crystal; space group; case; method; result
SiNI; Pca21; -; HSE06; calculated energy band gap 3.57 eV
InTaS2; P-6m2; wavelength: 633, thickness: 10; r2SCAN, from the optical spectrum; plasma frequency of the conduction electrons 3.09 eV
TlPb7S8; Fm-3m; -; PBEsol; magnetic moment 0.00 Bohr magnetons per atom
CsAg2Bi; R-3m; -; r2SCAN+rVV10; "ρ 6.69 g/cm^3; E_hull (compound itself excluded from the hull) 169 meV/atom; cohesive energy (E_coh) 2.52 eV/atom; Fermi-level density of states 0.18 per eV per atom"
LiMgHg; P63/mmc; -; r2SCAN; heat of formation -0.31 eV/atom
Ti6IrSb; Pm-3; -; r2SCAN; "r2SCAN plasma frequency 2.83 eV; r2SCAN square-wire resistivity ρ (w = 8 nm, T = 300 K) 176.6 μΩ cm; phonon contribution to the resistivity at 77 K (Ziman formula, r2SCAN meta-GGA) 28.10 μΩ cm; r2SCAN phonon-limited TCR at room temperature 0.36 % per K; Drude relaxation time at room temperature 3.8 fs; resistivity anisotropy ρ_max/ρ_min (r2SCAN) 1"
BeCH4Br2; Ama2; -; r2SCAN+D3; volume per atom 15.8 Å³/atom
NaZrCl4; P-1; -; HSE06+D3; heat of formation -2.00 eV/atom